DFT results

Within r2SCAN ΔSCF on r2SCAN+rVV10 geometries, an Al atom (in AlCl2; bonded to 2 Cl, and to 2 O of the surface) of the adsorbed product of the step O-H* + AlCl3 → O-AlCl2* + HCl on hydroxylated bixbyite In2O3(111) surface with 3.4 bridging OH groups per nm² (surface coverage 0.56 nm⁻²) (remark: not checked against measurements; the product may have lower forms) is found to have a core-level Al 2p3/2 binding-energy shift (relative to Al bonded to 3 Cl in gaseous AlCl3) of -3.89 eV, an initial-state part of the Al 2p3/2 shift (relative to Al bonded to 3 Cl in gaseous AlCl3) of -2.80 eV and a final-state (screening) part of the Al 2p3/2 shift (relative to Al bonded to 3 Cl in gaseous AlCl3) of -1.09 eV.
Within r2SCAN ΔSCF on r2SCAN+rVV10 geometries, a surface Al atom (bonded to 5 O, and to Cl of the adsorbate; 1.6 Å below the adsorbate-free surface's top heavy atom) beside reacted SiH2Cl2 (split into ClH2Si (on O) and Cl (on Al)) on hydroxylated α-Al2O3(1-102), with 4.1 terminal OH and 4.1 bridging OH per nm² (coverage 0.82 per nm²) (remark: its lab check passed, but had no case like this; other products may be lower) is found to have a core-level Al 2p3/2 binding-energy shift (relative to the substrate's own line) of 0.32 eV, an initial-state part of the Al 2p3/2 shift (relative to the substrate's own line) of 0.26 eV and a final-state (screening) part of the Al 2p3/2 shift (relative to the substrate's own line) of 0.06 eV.
Within r2SCAN ΔSCF on r2SCAN+rVV10 geometries, a surface Al atom (bonded to F and 3 N; 1.8 Å below the adsorbate-free surface's top heavy atom; Al-F 1.66 Å, Al-N 1.87 to 1.90 Å; one of 2 alike) beside intact adsorbed AlCl3 on AlN(0001) with 75% F coverage relative to the top-layer Al sites (surface coverage 1.00 nm⁻²) (remark: its lab check passed, but had no case like this; the slab has an unscreened polarization field; partly dissociated, with a bond stretched by over 18%; the slab's own field lowers the top's lines by roughly 0.55 eV against the substrate's; at best metastable, as a reacted form is lower; a bond of the surface opens) is found to have a core-level Al 2p3/2 binding-energy shift (relative to the substrate's own line) of -0.48 eV and an initial-state part of the Al 2p3/2 shift (relative to the substrate's own line) of -0.88 eV.
Within r2SCAN ΔSCF on r2SCAN+rVV10 geometries, an Al atom (in C2H6Al; bonded to 2 C, and to 2 O of the surface) of the adsorbed product of the step O-H* + AlMe3 → O-AlMe2* + CH4 on SiO2 (amorphous, dried, strained and exposed Si, free OH: 1.4/nm²) (surface coverage 0.69 nm⁻²) (remark: not checked against measurements; one small patch, and a learned potential made the glass; the surface is metastable, as it has a lower form; the product may have lower forms) is found to have a core-level Al 2p3/2 binding-energy shift (relative to Al bonded to 3 C in gaseous AlMe3) of -0.28 eV, an initial-state part of the Al 2p3/2 shift (relative to Al bonded to 3 C in gaseous AlMe3) of 0.46 eV and a final-state (screening) part of the Al 2p3/2 shift (relative to Al bonded to 3 C in gaseous AlMe3) of -0.74 eV.
An Al atom (bonded to 3 C, and to As of the surface) of intact adsorbed AlEt3 on pristine GaAs (110) facet (surface coverage 0.74 nm⁻²) was studied in HSE06 ΔSCF on r2SCAN+rVV10 geometries (remark: not checked against measurements; partly dissociated, with a bond stretched by over 18%), where its core-level Al 2p3/2 binding-energy shift (relative to Al bonded to 3 C in gaseous AlEt3) equals -0.80 eV.
An Al atom (in C2H6Al; bonded to 2 C, and to 3 O of the surface) of the adsorbed product of the step O-H* + AlMe3 → O-AlMe2* + CH4 on hydroxylated β-Ga2O3(010) at a terminal OH coverage of 5.8 nm⁻² and a bridging OH coverage of 5.8 nm⁻² (surface coverage 0.73 nm⁻²) was studied in HSE06 ΔSCF on r2SCAN+rVV10 geometries (remark: not checked against measurements; the product may have lower forms), where its core-level Al 2p3/2 binding-energy shift (relative to Al bonded to 3 C in gaseous AlMe3) equals -1.67 eV.
Within PBEsol ΔSCF on r2SCAN+rVV10 geometries, an Al atom (bonded to 3 C, and to N of the surface) of intact adsorbed AlMe3 on silicon (100) surface (2×1) whose dimers each carry one hydrogen atom and one NH2 group, with all the groups on the same side of the row (surface coverage 0.85 nm⁻²) (remark: not checked against measurements) is found to have a core-level Al 2p3/2 binding-energy shift (relative to Al bonded to 3 C in gaseous AlMe3) of -3.18 eV.
An Al atom (in C2H6Al; bonded to 2 C, and to 2 As of the surface) of the adsorbed product of the step AlMe3 → AlMe2* + Me* on bare InAs(110) (coverage 0.64 per nm²) was studied in PBEsol ΔSCF on r2SCAN+rVV10 geometries (remark: not checked against measurements; the product may have lower forms), where its core-level Al 2p3/2 binding-energy shift (relative to Al bonded to 3 C in gaseous AlMe3) equals -1.56 eV.